Computed values

compound, symmetry, case, theory, conduction band minimum below the vacuum level [eV]
(1 0 0) tetragonal AgAsGa2Se2 surface, I-4m2, 4.0-Å-thick slab, vdW-DF3-opt2, 4.50
AsGa2In2P3, -, "film, in (11-20) orientation,, approximately 10 Å thick, indexed in the ordered unit cell, with N on the outermost As sites", HSE06 hybrid DFT, 3.64
Cd4ZnSe5, R3m, "(11-20) surface, 4.2 Å film", optPBE-vdW, 4.05
(11-20) rhombohedral GaIn3PSb3 surface, R3m, 11.1-Å-thick slab, r2SCAN meta-GGA, 3.96
molybdenum(VI) dichloride dioxide, -, two-dimensional structure, LAK, 5.87
(1 0 0) monoclinic CdPSb surface, C2, 4.4-Å-thick slab, HSE06 hybrid DFT, 3.25
(0 1 0) monoclinic BiO3Sc surface, P21/c, 11.1-Å-thick slab, HSEsol+SOC, 3.32
Ga4In2SeTe5, -, "neutral Te-site vacancy (site 5 of 5) in a sheet, cell size N_atoms = 36", HSEsol, 3.72